Simulation summary

rhombohedral TiBaO<sub>3</sub>, molybdenum-for-titanium substitution by DFT-r2SCAN -> nearest-neighbour Mo–O distance, charge state +1 1.89 Å, Mo dopant offset from the lattice site at q = +1 0.12 Å, nearest-neighbour Mo–O distance, charge state 0 1.99 Å, Mo dopant offset from the lattice site at q = 0 0.13 Å, nearest-neighbour Mo–O distance, charge state -1 2.08 Å, Mo dopant offset from the lattice site at q = -1 0.13 Å
cubic Sc2O3 (Ia-3), Mo on Sc's site, on the 8a site with 6 O neighbours at a mean 2.12 Å by DD-RSH-CAM -> nearest-neighbour Mo–O distance, charge state -2 2.20 Å, Mo dopant offset from the lattice site at q = -2 0.21 Å